Crystal; Symmetry; Case; Method; Remark; Result
zincblende GaP; -; oxygen replacing phosphorus adjacent to oxygen replacing phosphorus, charge -2, atom: O with 3 Ga at 1.94 to 1.99 Å, part of the defect; r2SCAN; -; ground-state q_Bader(O) -1.16 e
rhombohedral BaO3Ti; R3m, No. 160; silver replacing titanium; DD-RSH-CAM; -; "nearest-neighbour Ag–O distance, charge state 0 1.98 Å; displacement of Ag from the lattice site in charge state 0 0.18 Å; nearest-neighbour Ag–O distance, charge state -1 2.11 Å; displacement of Ag from the lattice site in charge state -1 0.13 Å; nearest-neighbour Ag–O distance, charge state -2 2.15 Å; displacement of Ag from the lattice site in charge state -2 0.12 Å"
OSr; Fm-3m, No. 225; (111) surface, relaxed 1×1 slab, t = 17.9 Å, layer spacing d = 1.49 Å at the cut, as-cleaved Sr/O surfaces, uppermost O on the O surface; r2SCAN; may depend on the slab's thickness; "outward displacement from the ideal bulk position -0.29 Å; in-plane shift Δr∥ from the bulk lattice site 0.00 Å; net Bader charge -0.89 e; d_min(O-Sr) 2.373 Å; on-site magnetic moment m 0.70 μ_B"
amorphous SiO2 with 4.1 OH per nm²; -; "C atom (in a molecule with no bond to the surface; bonded to 2 H, N and C; one of 4 alike) of intact adsorbed SiH2(NEt2)2, coverage 0.69 per nm²"; HSE06 ΔSCF on r2SCAN+rVV10 geometries; "not checked against measurements; one small patch, and a learned potential made the glass; the surface is metastable, as it has a lower form"; C 1s binding energy shift relative to the C bonded to 2 H, N and C in SiH2(NEt2)2 vapor -0.16 eV